Within PBEsol, V_Se^{×} in ordered NaLiTe0.5Se0.5 in R3m (24-atom supercell, elemental reference states) is found to have a defect formation energy of 3.67 eV.
Within rSCAN, Si6GeC3Sn2 in Cm (remark: doubtful: it includes the strain energy of another functional's geometry) is found to have an energy of mixing from Si3Ge2Sn and Si3C2Sn in the Cm structure of -85.84 meV/atom.